First-principles data

Crystal & Space group & observed & Method & Formation energy [eV per atom] \\
\hline
monoclinic Li$_2$Au$_2$P$_2$S$_6$ & C2/m, No. 12 & - & optB86b-vdW & -0.53 \\
cubic Cs$_2$Cr$_2$O$_5$ & I2$_1$3, No. 199 & - & r2SCAN+U & -1.96 \\
orthorhombic Th$_4$N$_4$Se$_3$ & Amm2, No. 38 & - & r2SCAN meta-GGA & -2.02 \\
rhombohedral NaSiH$_3$ & R3m, No. 160 & - & DFT (PBE) & -0.01 \\
Dy2CoTiO6 & P21/c & - & r2SCAN meta-GGA & -3.24 \\
triclinic Co$_3$(PO$_4$)$_2$(OH)$_2$ & P$\bar{1}$, No. 2 & - & r2SCAN+U & -1.76 \\
tetragonal NaAuBr$_4$ & P$\bar{4}$2c, No. 112 & - & HSE06 hybrid DFT & -0.70 \\
monoclinic HgWO$_4$ & C2/c, No. 15 & formation enthalpy = -937 kJ/mol (298 K) & r2SCANh & -1.68 \\
tetragonal ErPdPt$_2$ & P4/mmm, No. 123 & - & r2SCAN meta-GGA & -1.09 \\
trigonal BaFe$_2$Si$_2$O$_8$ & P321, No. 150 & - & r2SCAN+U & -2.64 \\
MgCsBr3 & P6_3/mmc & - & HSEsol & -1.83 \\
monoclinic AgAuCl$_4$ & P2$_1$/c, No. 14 & - & r2SCAN meta-GGA & -0.50 \\
tetragonal ZrF$_4$ & I4/mmm, No. 139 & ZrF4 (C2/c): formation enthalpy = -1912.5 kJ/mol, or -3.9643 eV/atom (298 K) & r2SCAN+rVV10 & -3.95 \\
monoclinic Ag$_3$Al$_2$Te$_4$I & Cm, No. 8 & - & r2SCANh & -0.43 \\
tetragonal ThMn$_2$GaGe & I4mm, No. 107 & - & r2SCAN meta-GGA & -0.52 \\
cubic La$_3$Br$_7$ & Im$\bar{3}$m, No. 229 & - & r2SCAN+U & -2.12 \\
hexagonal MnS & P6$_3$/mmc, No. 194 & MnS (cubic): formation enthalpy = -214.2 kJ/mol (298 K) & r2SCAN meta-GGA & -1.09 \\
orthorhombic SrMnSb$_2$ & Imm2, No. 44 & - & r2SCAN+rVV10 & -0.76 \\
tetragonal BaNiCuP$_4$ & I$\bar{4}$m2, No. 119 & - & r2SCAN meta-GGA & -0.66 \\
O1-CoO$_2$ & P$\bar{3}$m1, No. 164 & - & r2SCAN+U & -0.83 \\
tetragonal ThMn$_4$Sn$_2$ & P4$_2$/mnm, No. 136 & - & r2SCAN meta-GGA & -0.24 \\
TlAuS2 & C2/c & - & r2SCAN meta-GGA & -0.20 \\
monoclinic K$_2$PdBr$_2$Cl$_2$ & C2, No. 5 & - & r2SCAN meta-GGA & -1.45 \\
orthorhombic EuAuIn & Pnma, No. 62 & - & DFT (PBE) & -0.70 \\
orthorhombic LiBaSb & Pnma, No. 62 & - & r2SCAN meta-GGA & -1.14 \\
LaMoO4Br & P-1 & - & r2SCAN meta-GGA & -2.67 \\
orthorhombic SrI$_2$ & Pbca, No. 61 & formation enthalpy = -558.1 kJ/mol (298 K) & HSEsol & -1.89 \\
orthorhombic Fe$_2$O$_3$ & Ibca, No. 73 & Fe2O3 (α, R-3c): formation enthalpy = -824.2 kJ/mol (298 K) & r2SCAN+U & -1.66 \\
tetragonal CaFeN & P4$_2$/mmc, No. 131 & - & r2SCAN meta-GGA & -0.71 \\
hexagonal GdPtSi & P6$_3$/mmc, No. 194 & - & DFT (PBE) & -1.13 \\
tetragonal AcZn$_2$Ge$_2$ & I4/mmm, No. 139 & - & r2SCAN+rVV10 & -0.49 \\
tetragonal La$_2$Ir$_2$Pt$_2$P$_3$ & I$\bar{4}$m2, No. 119 & - & r2SCAN meta-GGA & -1.26 \\